When a Ga atom (bonded to 4 O; 3.96 Å from the defect) at an O vacancy (charge 0; the missing O was bonded to 2 In, 1 Ga and 1 Zn; nearest metals Ga at 1.5 Å, Zn at 2.2 Å, In at 2.3 Å, In at 2.8 Å and Ga at 3.3 Å) in non-crystalline InGaZnO<sub>4</sub> formed by cooling at 270 kelvin per picosecond is calculated with LAK on r2SCAN geometries (remark: such values missed their lab check; a learned potential made the glass; the sign means little, as η is near 1), the ⁷¹Ga C_Q is 11.8 MHz.